{"formula": "θ-aluminium oxide", "sg": "C2/m, #12", "case": "diffusion of interstitial lanthanum, path: the lowest for long-range travel along one line, charge +3", "xc": "r²SCAN", "remark": "a rival form or path lies close; it may have changed its form; not checked against measurements", "hopping barrier for (001) biaxial strain of -2% [eV]": 1.835}